crystal & symmetry & functional & formation energy per atom [eV atom⁻¹] \\
\hline
Ag2CdSnTe4 & I-42m, no. 121 & r2SCAN & -0.27 \\
La2Ni2AsP & P-6m2 & r2SCAN & -1.22 \\
RbCdIrBr4Cl2 & C2, no. 5 & HSE06 & -1.09 \\
CaAu2F8 & C2/m & rVV10 & -1.95 \\